r²SCAN+rVV10 gives (001)-oriented polar orthorhombic Hf₀.₅Zr₀.₅O₂ (space group Pca2_1) between short-circuited tantalum-terminated TaN(111) electrodes (4 cation planes thick, ordered alloy, rock-salt TaN strained to fit the film, abrupt single-domain model, polarization counted from cubic fluorite, planes counted from the interface that the polarization points away from) (remark: not checked against measurements; an electrode reconstructed) a density of states at the Fermi level in cation plane 1 of 0.15 per eV per cation, a density of states at the Fermi level in cation plane 2 of 0.0060 per eV per cation, a density of states at the Fermi level in cation plane 3 of 0.0073 per eV per cation and a density of states at the Fermi level in cation plane 4 of 0.16 per eV per cation.
r²SCAN+rVV10 gives a short-circuited Mo(110)/Hf₀.₅Zr₀.₅O₂(001)/Mo(110) capacitor with a polar Pca2_1 film (8 cation planes thick, ordered alloy, bcc Mo strained to fit the film, abrupt single-domain model, polarization counted from cubic fluorite, with Nb in place of all the outermost cations and 1/2 O added for each outermost cation at its top interface, polarized toward the top interface, planes counted from the interface that the polarization points away from) (remark: not checked against measurements) a density of states at the Fermi level in cation plane 1 of 0.087 per eV per cation, a density of states at the Fermi level in cation plane 2 of 0.0048 per eV per cation, a density of states at the Fermi level in cation plane 3 of 0.00026 per eV per cation, a density of states at the Fermi level in cation plane 4 of 2.3e-05 per eV per cation, a density of states at the Fermi level in cation plane 5 of 6.6e-05 per eV per cation and a density of states at the Fermi level in cation plane 6 of 0.00086 per eV per cation.
r²SCAN+rVV10 predicts that a shorted capacitor of polar (Pca21) Hf0.5Zr0.5O2 (001) between W(110) electrodes (8 cation planes thick, ordered alloy, at -1% biaxial strain, bcc W strained to fit the film, abrupt single-domain model, polarization counted from cubic fluorite, planes counted from the interface that the polarization points away from) (remark: not checked against measurements) has a density of states at the Fermi level in cation plane 1 of 0.089 per eV per cation, a density of states at the Fermi level in cation plane 2 of 0.0046 per eV per cation, a density of states at the Fermi level in cation plane 3 of 0.00024 per eV per cation, a density of states at the Fermi level in cation plane 4 of 1.8e-05 per eV per cation, a density of states at the Fermi level in cation plane 5 of 4.5e-05 per eV per cation and a density of states at the Fermi level in cation plane 6 of 0.00056 per eV per cation.
r²SCAN+rVV10 gives a shorted capacitor of polar (Pca21) Hf0.5Zr0.5O2 (111) between Ru(0001) electrodes (6 cation planes thick, ordered alloy, hcp Ru strained to fit the film, abrupt single-domain model, polarization counted from cubic fluorite, polarized from bottom to top, with one O vacancy just above cation plane 4 from the bottom (by its place in the cubic fluorite), on a site that is threefold in the bulk, one per 45 Å², neutral cell, planes counted from the interface that the polarization points away from) (remark: not checked against measurements) a density of states at the Fermi level in cation plane 1 of 0.093 per eV per cation, a density of states at the Fermi level in cation plane 2 of 0.0065 per eV per cation, a density of states at the Fermi level in cation plane 3 of 0.018 per eV per cation, a density of states at the Fermi level in cation plane 4 of 0.36 per eV per cation, a density of states at the Fermi level in cation plane 5 of 0.15 per eV per cation and a density of states at the Fermi level in cation plane 6 of 0.14 per eV per cation.